According to r²SCAN, HfNbO4 in P2_1/c, #14 has an E_form of -3.18 eV per atom. At the MACE-MPA-0 (machine-learned potential) level, ordered Ge0.5Si0.5O2 in I-4m2, #119 shows an E_form of -2.20 eV per atom. At the BLYP level, NaZnP in P6_3mc, #186 shows an E_form of -0.52 eV per atom. According to GGA-PBE, ordered Ge0.5Sn0.5O2 in P2_1/m, #11 (remark: doubtful: it includes the strain energy of another functional's geometry) has an E_form of -1.34 eV per atom.